First-principles data

| Formula | Symmetry | Case | Theory | Remark | Result |
|---|---|---|---|---|---|
| BaGeSi3O9 | P-6c2 | neutral O vacancy, O-rich | r2SCAN | - | formation enthalpy 5.59 eV |
| LiBS2 | I-42d, no. 122 | - | GW (G0W0 from r²SCAN) | - | theoretical band gap 3.96 eV |
| Mg2GaCr3S8 | R-3m | - | HSE06 | - | theoretical lowest direct bandgap 2.38 eV |
| Fe5Si3O12 | Cc, no. 9 | - | r2SCAN | - | density 4.60 g/cm³; energy relative to the most stable decomposition products 123 meV per atom; cohesive energy 5.67 eV per atom |
| Cu2HgGeSeS3 | Pmn21 | - | r2SCAN | - | density 5.78 g/cm³; energy relative to the most stable decomposition products 30 meV per atom; cohesive energy 3.28 eV per atom |
| Sr2NbN3 | C2/c, no. 15 | - | the study of doping limits (r²SCAN, against HSE06's band edges) | - | CBM energy minus n-type Fermi-level pinning energy -0.25 eV; p-type pinning energy relative to the VBM 0.62 eV |
| Sc3Ni2Ir | P-3m1, no. 164 | (11-20)-oriented surface | r²SCAN+rVV10 | - | WF 3.87 eV |
| Sr3PaO6 | P21/c, no. 14 | - | r2SCAN | - | density 5.91 g/cm³; energy relative to the most stable decomposition products 72 meV per atom; cohesive energy 6.05 eV per atom; D(EF) 0.56 per eV per atom |
| MgAs2O6 | P-31m, no. 162 | - | HSE06 | - | theoretical lowest direct bandgap 5.41 eV; theoretical SOC-corrected band gap 5.29 eV |
| Y3O4Cl | Cmcm, no. 63 | - | r2SCAN | - | cell volume per atom 17.0 Å³/atom |
| Pr2SeS2 | P-3m1, no. 164 | - | HSE06 | 4f levels left out | theoretical lowest direct bandgap 2.87 eV |
| SrPd5 | P6/mmm, no. 191 | (21-30)-oriented surface | LDA | - | surface energy σ 1.66 J/m2 |
| BaSr3Ti4O12 | P4/mmm | - | HSE06 | - | magnetization M 0.00 μ_B/atom |
| Sr2LaPt | Pnma, no. 62 | - | r2SCAN | - | magnetization M 0.07 μ_B/atom |
| HgCdAsI | Pmma | - | r²SCAN+rVV10 | - | density 6.48 g/cm³; energy relative to the most stable decomposition products 17 meV per atom; cohesive energy 1.95 eV per atom |
| MgCu5 | R32, no. 155 | (11-20)-oriented surface | r2SCAN | - | surface energy σ 1.38 J/m2 |
| Mn6Fe7 | C2/m, no. 12 | - | r2SCAN | - | bulk modulus 106 GPa |
| Sb2TeSe2 | R-3m, no. 166 | (0001)-oriented surface | r²SCAN+rVV10 | - | ionization energy 5.40 eV |
| YFeB2 | Pnma, no. 62 | (011)-oriented surface | r2SCAN | - | surface energy σ 2.02 J/m2 |
| Sm3AgN | Pm-3m | - | r2SCAN | - | E_form -0.75 eV per atom |
| PdN6O14 | P21/c | - | r²SCAN+rVV10 | - | density 2.63 g/cm³; energy relative to the most stable decomposition products 47 meV per atom; cohesive energy 3.72 eV per atom |
| AgCuInGaTe4 | I-4 | - | HSE06 with spin-orbit coupling | - | HSE06+SOC band gap 0.87 eV; E_inv (HSE06, negative for inverted bands) 0.87 eV |
| ScNb2Si2 | P4/mbm, no. 127 | (110)-oriented surface | r2SCAN | - | surface energy σ 2.56 J/m2 |
| ordered In0.75Ga0.25P | P-43m, no. 215 | (110)-oriented surface | r²SCAN+rVV10 | - | EA (semi-local DFT) 4.18 eV; ionization potential (semilocal DFT) 5.43 eV |